First-principles data

With r2SCAN + a Boltzmann size-effect model, we obtain for B20 CoSi ((111) single crystal, in-plane transport perpendicular to [10-1], fully diffuse surface scattering (p = 0)) (remark: not checked against measurements; its bulk resistivity comes from a calculation that missed its lab check; leaves out conduction by topological surface states) a resistivity at 295 K for a film thickness of 5 nm of 213 uOhm cm, a resistivity at 295 K for a film thickness of 10 nm of 151 uOhm cm and a resistivity at 295 K for a film thickness of 20 nm of 114 uOhm cm.
With PBEsol + a Boltzmann size-effect model, we obtain for Li2PtGa [F-43m] (averaged over orientations, single crystal with fully diffuse surfaces) (remark: not checked against measurements; its bulk resistivity comes from a calculation that missed its lab check) a resistivity at 295 K for a film thickness of 5 nm of 16.3 uOhm cm, a resistivity at 295 K for a film thickness of 10 nm of 12.4 uOhm cm, a resistivity at 295 K for a film thickness of 20 nm of 10.2 uOhm cm and a resistivity at 295 K for a film thickness of 50 nm of 8.99 uOhm cm.
Calculations on Ir2P [Fm-3m] ((001)-oriented single crystal, current direction [110], completely diffuse boundary scattering at the surfaces) with r2SCAN + a Boltzmann size-effect model (remark: not checked against measurements; its bulk resistivity comes from a calculation that missed its lab check; the lattice has imaginary phonons at 295 K in one or more functionals) yield a resistivity at 295 K for a film thickness of 5 nm of 10.8 uOhm cm, a resistivity at 295 K for a film thickness of 10 nm of 7.48 uOhm cm and a resistivity at 295 K for a film thickness of 20 nm of 5.62 uOhm cm.
With r2SCAN + a Boltzmann size-effect model, we obtain for B2 MgAu ((110) single crystal, in-plane transport perpendicular to [001], fully diffuse surface scattering (p = 0)) (remark: not checked against measurements; its bulk resistivity comes from a calculation that missed its lab check) a resistivity at 295 K for a film thickness of 5 nm of 15.3 uOhm cm, a resistivity at 295 K for a film thickness of 10 nm of 10.7 uOhm cm and a resistivity at 295 K for a film thickness of 20 nm of 8.14 uOhm cm.
Calculations on ScRuSi [Pnma] ((100)-oriented single crystal, current direction [010], completely diffuse boundary scattering at the surfaces) with r2SCAN + a Boltzmann size-effect model (remark: not checked against measurements; its bulk resistivity comes from a calculation that missed its lab check) yield a resistivity at 295 K for a film thickness of 5 nm of 51.3 uOhm cm, a resistivity at 295 K for a film thickness of 10 nm of 47.9 uOhm cm and a resistivity at 295 K for a film thickness of 20 nm of 46.4 uOhm cm.
With r2SCAN + a Boltzmann size-effect model, we obtain for Ni3Sn [Pmmn] (averaged over orientations, grain-boundary-free, specularity parameter 0, a shorter than b) (remark: not checked against measurements; its bulk resistivity comes from a calculation that missed its lab check) a resistivity at 295 K for a film thickness of 5 nm of 17.8 uOhm cm, a resistivity at 295 K for a film thickness of 10 nm of 13.0 uOhm cm, a resistivity at 295 K for a film thickness of 20 nm of 10.4 uOhm cm and a resistivity at 295 K for a film thickness of 50 nm of 8.85 uOhm cm.
With r2SCAN + a Boltzmann size-effect model, we obtain for Ag (no grain boundaries, completely diffuse surface scattering, orientation average) a resistivity at 295 K for a film thickness of 5 nm of 8.52 uOhm cm, a resistivity at 295 K for a film thickness of 10 nm of 5.45 uOhm cm, a resistivity at 295 K for a film thickness of 20 nm of 3.71 uOhm cm and a resistivity at 295 K for a film thickness of 50 nm of 2.54 uOhm cm.
Calculations on B2 ScAg [Pm-3m] (averaged over orientations, single crystal with fully diffuse surfaces) with PBEsol + a Boltzmann size-effect model (remark: not checked against measurements; its bulk resistivity comes from a calculation that missed its lab check) yield a resistivity at 295 K for a film thickness of 5 nm of 31.4 uOhm cm, a resistivity at 295 K for a film thickness of 10 nm of 26.0 uOhm cm, a resistivity at 295 K for a film thickness of 20 nm of 23.4 uOhm cm and a resistivity at 295 K for a film thickness of 50 nm of 22.0 uOhm cm.
Calculations on B2 PdAl [Pm-3m] ((110) top surface, current in that plane and perpendicular to [001], single crystal with fully diffuse surfaces) with r2SCAN + a Boltzmann size-effect model (remark: not checked against measurements; its bulk resistivity comes from a calculation that missed its lab check) yield a resistivity at 295 K for a film thickness of 5 nm of 14.6 uOhm cm, a resistivity at 295 K for a film thickness of 10 nm of 10.9 uOhm cm and a resistivity at 295 K for a film thickness of 20 nm of 9.00 uOhm cm.
With r2SCAN + a Boltzmann size-effect model, we obtain for Ti2AlC MAX phase [P63/mmc] (averaged over orientations, single crystal with fully diffuse surfaces) (remark: not checked against measurements; its bulk resistivity comes from a calculation that missed its lab check) a resistivity at 295 K for a film thickness of 5 nm of 42.0 uOhm cm, a resistivity at 295 K for a film thickness of 10 nm of 29.5 uOhm cm, a resistivity at 295 K for a film thickness of 20 nm of 22.7 uOhm cm and a resistivity at 295 K for a film thickness of 50 nm of 18.6 uOhm cm.
With r2SCAN + a Boltzmann size-effect model, we obtain for Li2RhGa [F-43m] ((110) top surface, current along [1-10], single crystal with fully diffuse surfaces) (remark: not checked against measurements; its bulk resistivity comes from a calculation that missed its lab check) a resistivity at 295 K for a film thickness of 5 nm of 13.4 uOhm cm, a resistivity at 295 K for a film thickness of 10 nm of 11.0 uOhm cm and a resistivity at 295 K for a film thickness of 20 nm of 9.54 uOhm cm.
Calculations on LiPt [P-6m2] (no grain boundaries, completely diffuse surface scattering, orientation average) with PBEsol + a Boltzmann size-effect model (remark: not checked against measurements; its bulk resistivity comes from a calculation that missed its lab check) yield a resistivity at 295 K for a film thickness of 5 nm of 20.3 uOhm cm, a resistivity at 295 K for a film thickness of 10 nm of 13.7 uOhm cm, a resistivity at 295 K for a film thickness of 20 nm of 10.0 uOhm cm and a resistivity at 295 K for a film thickness of 50 nm of 7.64 uOhm cm.
With r2SCAN + a Boltzmann size-effect model, we obtain for CrB-type VB [Cmcm] ((011) top surface, current in that plane and perpendicular to [100], single crystal with fully diffuse surfaces) (remark: not checked against measurements; its bulk resistivity comes from a calculation that missed its lab check) a resistivity at 295 K for a film thickness of 5 nm of 19.8 uOhm cm, a resistivity at 295 K for a film thickness of 10 nm of 14.5 uOhm cm and a resistivity at 295 K for a film thickness of 20 nm of 11.5 uOhm cm.
Calculations on Al2Ti [Cmmm] (averaged over orientations, single crystal with fully diffuse surfaces, with the a axis shorter than b) with PBEsol + a Boltzmann size-effect model (remark: not checked against measurements; its bulk resistivity comes from a calculation that missed its lab check) yield a resistivity at 295 K for a film thickness of 5 nm of 37.5 uOhm cm, a resistivity at 295 K for a film thickness of 10 nm of 28.4 uOhm cm, a resistivity at 295 K for a film thickness of 20 nm of 23.5 uOhm cm and a resistivity at 295 K for a film thickness of 50 nm of 20.5 uOhm cm.
With RPBE + a Boltzmann size-effect model, we obtain for L12 MgAg3 (no grain boundaries, completely diffuse surface scattering, orientation average) (remark: not checked against measurements; its bulk resistivity comes from a calculation that missed its lab check) a resistivity at 295 K for a film thickness of 5 nm of 11.0 uOhm cm, a resistivity at 295 K for a film thickness of 10 nm of 7.42 uOhm cm, a resistivity at 295 K for a film thickness of 20 nm of 5.41 uOhm cm and a resistivity at 295 K for a film thickness of 50 nm of 4.09 uOhm cm.
With r2SCAN + a Boltzmann size-effect model, we obtain for Pd5AgP [P4/mmm] ((001)-oriented single crystal, current direction [100], completely diffuse boundary scattering at the surfaces) (remark: not checked against measurements; its bulk resistivity comes from a calculation that missed its lab check) a resistivity at 295 K for a film thickness of 5 nm of 20.2 uOhm cm, a resistivity at 295 K for a film thickness of 10 nm of 15.0 uOhm cm and a resistivity at 295 K for a film thickness of 20 nm of 11.9 uOhm cm.
With r2SCAN + a Boltzmann size-effect model, we obtain for YNi4B [P6/mmm] ((10-10)-oriented single crystal, current direction [-12-10], completely diffuse boundary scattering at the surfaces) (remark: not checked against measurements; its bulk resistivity comes from a calculation that missed its lab check) a resistivity at 295 K for a film thickness of 5 nm of 48.6 uOhm cm, a resistivity at 295 K for a film thickness of 10 nm of 39.0 uOhm cm and a resistivity at 295 K for a film thickness of 20 nm of 33.8 uOhm cm.
Calculations on Li2PdIn [F-43m] ((111)-oriented single crystal, current direction [10-1], completely diffuse boundary scattering at the surfaces) with r2SCAN + a Boltzmann size-effect model (remark: not checked against measurements; its bulk resistivity comes from a calculation that missed its lab check) yield a resistivity at 295 K for a film thickness of 5 nm of 17.2 uOhm cm, a resistivity at 295 K for a film thickness of 10 nm of 12.7 uOhm cm and a resistivity at 295 K for a film thickness of 20 nm of 10.4 uOhm cm.
Calculations on CaPd5 [P6/mmm] (no grain boundaries, completely diffuse surface scattering, orientation average) with PBEsol + a Boltzmann size-effect model (remark: not checked against measurements; its bulk resistivity comes from a calculation that missed its lab check) yield a resistivity at 295 K for a film thickness of 5 nm of 28.0 uOhm cm, a resistivity at 295 K for a film thickness of 10 nm of 22.7 uOhm cm, a resistivity at 295 K for a film thickness of 20 nm of 20.0 uOhm cm and a resistivity at 295 K for a film thickness of 50 nm of 18.4 uOhm cm.
Calculations on cuprostibite (Cu2Sb) ((110) single crystal, in-plane transport perpendicular to [1-10], fully diffuse surface scattering (p = 0)) with r2SCAN + a Boltzmann size-effect model (remark: not checked against measurements; its bulk resistivity comes from a calculation that missed its lab check) yield a resistivity at 295 K for a film thickness of 5 nm of 27.0 uOhm cm, a resistivity at 295 K for a film thickness of 10 nm of 19.3 uOhm cm and a resistivity at 295 K for a film thickness of 20 nm of 15.2 uOhm cm.
With r2SCAN + spin-orbit coupling + a Boltzmann size-effect model, we obtain for Ta3Be2 [P4/mbm] (no grain boundaries, completely diffuse surface scattering, orientation average) (remark: not checked against measurements; its bulk resistivity comes from a calculation that missed its lab check; the phonons aren't converged) a resistivity at 295 K for a film thickness of 5 nm of 47.1 uOhm cm, a resistivity at 295 K for a film thickness of 10 nm of 41.8 uOhm cm, a resistivity at 295 K for a film thickness of 20 nm of 39.3 uOhm cm and a resistivity at 295 K for a film thickness of 50 nm of 37.9 uOhm cm.
With r2SCAN + a Boltzmann size-effect model, we obtain for Os2Al3 [I4/mmm] ((001) top surface, current in that plane and perpendicular to [100], single crystal with fully diffuse surfaces) (remark: not checked against measurements; its bulk resistivity comes from a calculation that missed its lab check) a resistivity at 295 K for a film thickness of 5 nm of 13.0 uOhm cm, a resistivity at 295 K for a film thickness of 10 nm of 11.5 uOhm cm and a resistivity at 295 K for a film thickness of 20 nm of 10.7 uOhm cm.
Calculations on L12 ZrRh3 ((111) single crystal, in-plane transport perpendicular to [10-1], fully diffuse surface scattering (p = 0)) with r2SCAN + a Boltzmann size-effect model (remark: not checked against measurements; its bulk resistivity comes from a calculation that missed its lab check) yield a resistivity at 295 K for a film thickness of 5 nm of 20.2 uOhm cm, a resistivity at 295 K for a film thickness of 10 nm of 16.0 uOhm cm and a resistivity at 295 K for a film thickness of 20 nm of 13.8 uOhm cm.
Calculations on SrNi2Ge [P6_3/mmc] (no grain boundaries, completely diffuse surface scattering, orientation average) with r2SCAN + a Boltzmann size-effect model (remark: not checked against measurements; its bulk resistivity comes from a calculation that missed its lab check) yield a resistivity at 295 K for a film thickness of 5 nm of 83.9 uOhm cm, a resistivity at 295 K for a film thickness of 10 nm of 60.2 uOhm cm, a resistivity at 295 K for a film thickness of 20 nm of 47.7 uOhm cm and a resistivity at 295 K for a film thickness of 50 nm of 40.4 uOhm cm.
With r2SCAN + a Boltzmann size-effect model, we obtain for LuOs2Si2 [I4/mmm] ((111)-oriented single crystal, current direction [1-10], completely diffuse boundary scattering at the surfaces) (remark: not checked against measurements; its bulk resistivity comes from a calculation that missed its lab check) a resistivity at 295 K for a film thickness of 5 nm of 30.1 uOhm cm, a resistivity at 295 K for a film thickness of 10 nm of 25.9 uOhm cm and a resistivity at 295 K for a film thickness of 20 nm of 23.6 uOhm cm.
Calculations on Heusler ScCu2In [Fm-3m] ((110) top surface, current in that plane and perpendicular to [1-10], single crystal with fully diffuse surfaces) with r2SCAN + a Boltzmann size-effect model (remark: not checked against measurements; its bulk resistivity comes from a calculation that missed its lab check) yield a resistivity at 295 K for a film thickness of 5 nm of 21.6 uOhm cm, a resistivity at 295 K for a film thickness of 10 nm of 18.2 uOhm cm and a resistivity at 295 K for a film thickness of 20 nm of 16.2 uOhm cm.
With r2SCAN + a Boltzmann size-effect model, we obtain for ScCu2Si2 [I4/mmm] ((100) single crystal, in-plane transport perpendicular to [010], fully diffuse surface scattering (p = 0)) (remark: not checked against measurements; its bulk resistivity comes from a calculation that missed its lab check) a resistivity at 295 K for a film thickness of 5 nm of 27.5 uOhm cm, a resistivity at 295 K for a film thickness of 10 nm of 19.5 uOhm cm and a resistivity at 295 K for a film thickness of 20 nm of 15.1 uOhm cm.
Calculations on L12 Al3Sc [Pm-3m] (averaged over orientations, single crystal with fully diffuse surfaces) with RPBE + a Boltzmann size-effect model (remark: not checked against measurements; its bulk resistivity comes from a calculation that missed its lab check) yield a resistivity at 295 K for a film thickness of 5 nm of 19.1 uOhm cm, a resistivity at 295 K for a film thickness of 10 nm of 13.6 uOhm cm, a resistivity at 295 K for a film thickness of 20 nm of 10.4 uOhm cm and a resistivity at 295 K for a film thickness of 50 nm of 8.45 uOhm cm.
Calculations on Nb2B3 [Cmcm] ((101) top surface, current along [10-1], single crystal with fully diffuse surfaces) with r2SCAN + a Boltzmann size-effect model (remark: not checked against measurements; its bulk resistivity comes from a calculation that missed its lab check) yield a resistivity at 295 K for a film thickness of 5 nm of 17.9 uOhm cm, a resistivity at 295 K for a film thickness of 10 nm of 14.2 uOhm cm and a resistivity at 295 K for a film thickness of 20 nm of 12.2 uOhm cm.
Calculations on D019 MoIr3 ((10-10) single crystal, in-plane transport perpendicular to [0001], fully diffuse surface scattering (p = 0)) with r2SCAN + a Boltzmann size-effect model (remark: not checked against measurements; its bulk resistivity comes from a calculation that missed its lab check) yield a resistivity at 295 K for a film thickness of 5 nm of 24.7 uOhm cm, a resistivity at 295 K for a film thickness of 10 nm of 19.9 uOhm cm and a resistivity at 295 K for a film thickness of 20 nm of 17.3 uOhm cm.
Calculations on LuPdAl [P-62m] (no grain boundaries, completely diffuse surface scattering, orientation average) with PBEsol + a Boltzmann size-effect model (remark: not checked against measurements; its bulk resistivity comes from a calculation that missed its lab check; the lattice has imaginary phonons at 295 K in one or more functionals) yield a resistivity at 295 K for a film thickness of 5 nm of 47.0 uOhm cm, a resistivity at 295 K for a film thickness of 10 nm of 38.9 uOhm cm, a resistivity at 295 K for a film thickness of 20 nm of 35.0 uOhm cm and a resistivity at 295 K for a film thickness of 50 nm of 32.7 uOhm cm.
Calculations on Pt2CuIn [P4/mmm] (no grain boundaries, completely diffuse surface scattering, orientation average) with r2SCAN + a Boltzmann size-effect model (remark: not checked against measurements; its bulk resistivity comes from a calculation that missed its lab check) yield a resistivity at 295 K for a film thickness of 5 nm of 22.0 uOhm cm, a resistivity at 295 K for a film thickness of 10 nm of 15.3 uOhm cm, a resistivity at 295 K for a film thickness of 20 nm of 11.6 uOhm cm and a resistivity at 295 K for a film thickness of 50 nm of 9.16 uOhm cm.